Crystal & Space group & Theory & Result \\
\hline
C6H7NO6S2 & P-1 & r²SCAN+rVV10 shifted to the HSE06 gap & n(589 nm) at 21° from the a axis 1.65; refractive index (589 nm, 29° from c) 1.84; refractive index at 589 nm for light polarized at 37° to b 1.85 \\
C13H22N2O & P-1 & r²SCAN+rVV10 shifted to the HSE06 gap & n(589 nm) at 44° from the a axis 1.60; refractive index (589 nm, 32° from c) 1.63; n(589 nm) at 54° from the a axis 1.68 \\
Tl2AuAsBr6 & P1 & r²SCAN+rVV10 shifted to the HSE06 gap & refractive index at 589 nm for light polarized at 33° to b 2.47; refractive index at 589 nm for light polarized at 59° to b 2.54; n(589 nm) at 25° from the a axis 2.64 \\
MoH5C9O3F3 & P1 & r²SCAN+rVV10 shifted to the HSE06 gap & refractive index at 589 nm for light polarized at 49° to b 1.80; refractive index (589 nm, 32° from c) 1.92; n(589 nm) at 33° from the a axis 1.99 \\
Cs4TiS4 & P4_2/nmc & r²SCAN+rVV10 shifted to the HSE06 gap & real part of the refractive index at 589 nm with the electric field perpendicular to c 2.05; refractive index n in the crystallographic c direction at λ = 589 nm 2.04 \\
Ag2UO2(SeO3)2 & P21/c & r²SCAN shifted to the HSE06 gap & refractive index (589 nm, 20° from c) 1.99; b-axis refractive index at 589 nm 2.00; n(589 nm) at 30° from the a axis 2.03 \\
YAcW2N6 & C2/c & r²SCAN shifted to the HSE06 gap & n(589 nm) at 30° from the a axis 2.59; b-axis refractive index at 589 nm 2.66; refractive index (589 nm, 46° from c) 2.75 \\
FrLiCdTe2 & I-4m2 & r²SCAN shifted to the HSE06 gap + SOC & real part of the refractive index at 589 nm with the electric field perpendicular to c 2.69; refractive index n in the crystallographic c direction at λ = 589 nm 2.64 \\
Co3Cr4(PO4)6 & P-1 & r²SCAN+U shifted to the HSE06 gap & n(589 nm) at 51° from the a axis 1.82; refractive index (589 nm, 33° from c) 1.86; refractive index at 589 nm for light polarized at 7° to b 1.87 \\
Pb2As3O6Br & P2_1/m & r²SCAN shifted to the HSE06 gap & n(589 nm) at 46° from the a axis 2.07; refractive index (589 nm, 29° from c) 2.10; b-axis refractive index at 589 nm 2.14 \\
Bi2ScAlO6 & P2_1/c & r²SCAN shifted to the HSE06 gap & b-axis refractive index at 589 nm 2.49; n(589 nm) nearly ⊥ ab 2.53; n(589 nm) at 10° from the a axis 2.54 \\
K2ZnSe2 & Ibam & r²SCAN+rVV10 shifted to the HSE06 gap & refractive index n_a at 589 nm 2.12; b-axis refractive index at 589 nm 2.13; refractive index n in the crystallographic c direction at λ = 589 nm 2.21 \\
C11H16O5 & P-1 & r²SCAN+rVV10 shifted to the HSE06 gap & refractive index at 589 nm for light polarized at 44° to b 1.56; refractive index (589 nm, 39° from c) 1.61; n(589 nm) at 45° from the a axis 1.64 \\
Dy2SiO4Se & Pbcm & r²SCAN shifted to the HSE06 gap & refractive index n_a at 589 nm 2.25; b-axis refractive index at 589 nm 2.25; refractive index n in the crystallographic c direction at λ = 589 nm 2.22 \\
C10H8ClN3O2 & P-1 & r²SCAN+rVV10 shifted to the HSE06 gap & n(589 nm) at 29° from the a axis 1.52; refractive index at 589 nm for light polarized at 11° to b 1.93; refractive index (589 nm, 47° from c) 2.78 \\
LiAc2SbO6 & C2/m & r²SCAN shifted to the HSE06 gap & n (λ = 589 nm, E nearly ⊥ bc) 2.00; b-axis refractive index at 589 nm 2.00; refractive index (589 nm, 5° from c) 2.02 \\
C32H22O2 & P-1 & r²SCAN+rVV10 shifted to the HSE06 gap & n(589 nm) at 12° from the a axis 1.78; refractive index at 589 nm for light polarized at 33° to b 2.30; refractive index (589 nm, 26° from c) 3.16 \\
RbTl(BH4)2 & R-3m & r²SCAN shifted to the HSE06 gap + SOC & real part of the refractive index at 589 nm with the electric field perpendicular to c 1.74; refractive index n in the crystallographic c direction at λ = 589 nm 1.73 \\
RbCuPu2Se4 & Cmcm & r²SCAN+rVV10 shifted to the HSE06 gap & refractive index n_a at 589 nm 2.80; b-axis refractive index at 589 nm 2.66; refractive index n in the crystallographic c direction at λ = 589 nm 2.87 \\
NdYCrN4 & P2_1/m & r²SCAN shifted to the HSE06 gap & b-axis refractive index at 589 nm 2.85; n(589 nm) at 30° from the a axis 2.96; refractive index (589 nm, 12° from c) 3.04 \\
BiAl2Te4 & P4/nnc & r²SCAN+rVV10 shifted to the HSE06 gap & real part of the refractive index at 589 nm with the electric field perpendicular to c 3.90; refractive index n in the crystallographic c direction at λ = 589 nm 3.28 \\
C19H13ClN2 & P-1 & r²SCAN+rVV10 shifted to the HSE06 gap & n(589 nm) at 22° from the a axis 1.58; n(589 nm) nearly ⊥ ab 2.09; refractive index at 589 nm for light polarized at 27° to b 2.30 \\
Sr10Cu5W4MoO30 & I4/m & r²SCAN shifted to the HSE06 gap & real part of the refractive index at 589 nm with the electric field perpendicular to c 2.28; refractive index n in the crystallographic c direction at λ = 589 nm 2.06 \\
Dy3TaO7 & C222_1 & r²SCAN shifted to the HSE06 gap & refractive index n_a at 589 nm 2.05; b-axis refractive index at 589 nm 2.05; refractive index n in the crystallographic c direction at λ = 589 nm 1.99 \\